crystal  system  theory  remark  result
initially bare TiN(100), after adding 8.4 Cl per nm²  one impact of a neutral 25 eV Ar atom, incident along the normal, on a line that passes 1.36 Å from Cl 2.2 Å above the top and 1.01 Å from N 0.3 Å below the top, slab at 0 K, at the moment of the greatest force on the projectile  r²SCAN molecular dynamics  one trajectory, not a mean  total force on the impinging particle 20.3 eV/Å; distance r from the incident particle to the nearest Ti atom 1.79 Å; depth z of the projectile (z = 0 at the topmost host atom, z > 0 below) -1.00 Å; E_kin of the projectile 3.89 eV
fluorinated monoclinic HfO2(-111), with 18.3 F per nm²  one impact of a neutral 50 eV Ar atom, incident at 75° from the normal, on a line that passes 0.66 Å from F 1.8 Å above the top and 1.29 Å from F 1.0 Å above the top, slab at 0 K, at the moment of the greatest force on the projectile  r²SCAN molecular dynamics  one trajectory, not a mean  total force on the impinging particle 33.2 eV/Å; distance r from the incident particle to the nearest F atom 1.49 Å; depth z of the projectile (z = 0 at the topmost host atom, z > 0 below) -2.83 Å; E_kin of the projectile 33.92 eV
p(2×2)-reconstructed clean Si(100) with buckled dimers  one impact of a neutral 25 eV N atom, at normal incidence, lateral offsets 1.79 Å from Si at the top and 0.84 Å from Si 1.4 Å down from the top, surface at 0 K, at F_max on the projectile  r²SCAN molecular dynamics  one trajectory, not a mean  total force on the impinging particle 61.5 eV/Å; distance r from the incident particle to the nearest Si atom 1.18 Å; depth z of the projectile (z = 0 at the topmost host atom, z > 0 below) 0.71 Å; E_kin of the projectile 15.90 eV
α-quartz SiO₂(0001) with 9.7 geminal silanols per nm², F-substituted at 9.7 OH sites per nm²  one impact of a neutral 50 eV Ar atom, impinging normally, impact parameters 1.19 Å (F, 1.3 Å above the top) and 1.39 Å (Si, at the top), slab 0 K, at the peak-force instant for the projectile  r²SCAN molecular dynamics  one trajectory, not a mean  total force on the impinging particle 33.7 eV/Å; distance r from the incident particle to the nearest Si atom 1.60 Å; depth z of the projectile (z = 0 at the topmost host atom, z > 0 below) 0.32 Å; E_kin of the projectile 6.97 eV
self-standing graphene sheet  one impact of a neutral 50 eV Ar atom, θ_i = 75° from the normal, impact parameters b_1 = 1.77 Å and b_2 = 1.39 Å (both top-layer C), T_s = 0 K, at F_max on the projectile  r²SCAN molecular dynamics  one trajectory, not a mean  total force on the impinging particle 8.4 eV/Å; distance r from the incident particle to the nearest C atom 2.07 Å; depth z of the projectile (z = 0 at the topmost host atom, z > 0 below) -1.94 Å; E_kin of the projectile 45.33 eV
clean amorphous InGaZnO₄ surface  one impact of a neutral 25 eV Ar atom, perpendicular incidence, impact site 0.1 Å from the centre of the largest hollow among the top atoms, path missing O (1.8 Å below the top) by 1.13 Å and Zn (2.4 Å below the top) by 1.83 Å, slab temperature 0 K, at the time of peak projectile force  r²SCAN molecular dynamics  one trajectory, not a mean; a learned potential made the glass  total force on the impinging particle 19.0 eV/Å; distance r from the incident particle to the nearest In atom 1.89 Å; depth z of the projectile (z = 0 at the topmost host atom, z > 0 below) 3.08 Å